Calculated properties

Q: What does PET-MAD-S 1.6 (machine-learned potential) give for Y6ZnSe5(010) surface [#12] (slab thickness = 6.1 Å)?
A: The surface energy σ is 0.98 J m-2.

Task: estimate the PBEsol result for MgScHf(100) surface [#129] (slab thickness = 11.1 Å).
Answer: surface energy σ 1.43 J m-2

Task: estimate the r2SCAN result for the (110) surface of NbMo8 [I4/mmm] (13.3 Å film).
Answer: surface energy σ 3.05 J m-2

Task: estimate the r²SCAN+rVV10 result for the (101) surface of Ruddlesden-Popper Sr3Fe2O6 [I4/mmm] (7.5 Å film) (remark: not the ground state).
Answer: surface energy σ 1.04 J m-2

Q: What does PET-OMat-S (machine-learned potential) give for the (110) surface of FeCo2Pt5Ni2 [P2/m] (4.6 Å film)?
A: The surface energy σ is 2.00 J m-2.

Q: What does WC give for ScAgSn(11-20) surface [#187] (slab thickness = 9.3 Å) (remark: doubtful: it includes the strain energy of another functional's geometry)?
A: The surface energy σ is 1.21 J m-2.

Task: estimate the PET-OMat-S (machine-learned potential) result for AgZnTe2(110) surface [#122] (slab thickness = 8.8 Å).
Answer: surface energy σ 0.24 J m-2

Task: estimate the BEEF-vdW result for ZrTi5(10-10) surface [#189] (slab thickness = 8.9 Å) (remark: doubtful: it includes the strain energy of another functional's geometry).
Answer: surface energy σ 2.06 J m-2

Task: estimate the r2SCAN result for Li2CaGe(110) surface [#225] (slab thickness = 13.9 Å).
Answer: surface energy σ 0.77 J m-2

Task: estimate the r²SCAN+D3(BJ)-ATM result for orthorhombic lanthanum titanium trioxide(100) surface (slab thickness = 11.2 Å).
Answer: surface energy σ 1.46 J m-2

Task: estimate the PBEsol result for MgPb3S2Se2(10-10) surface [#166] (slab thickness = 4.7 Å).
Answer: surface energy σ 0.29 J m-2

Task: estimate the PBEsol result for NaBi3O4Br2(110) surface [#38] (slab thickness = 5.9 Å).
Answer: surface energy σ 0.59 J m-2

Task: estimate the optB88-vdW result for ordered TaW0.5Mo0.5C2(11-20) surface [#156] (slab thickness = 5.9 Å) (remark: doubtful: it includes the strain energy of another functional's geometry).
Answer: surface energy σ 3.33 J m-2

Q: What does HSE12 give for LaRhSn2(001) surface [#63] (slab thickness = 6.9 Å) (remark: doubtful: it includes the strain energy of another functional's geometry)?
A: The surface energy σ is 1.08 J m-2.

Q: What does HSE06 give for CdHg2S3(100) surface [#44] (slab thickness = 12.4 Å)?
A: The surface energy σ is 0.26 J m-2.

Q: What does HSE06 give for Mn2SbVO6(010) surface [#14] (slab thickness = 5.4 Å) (remark: not the ground state)?
A: The surface energy σ is 0.65 J m-2.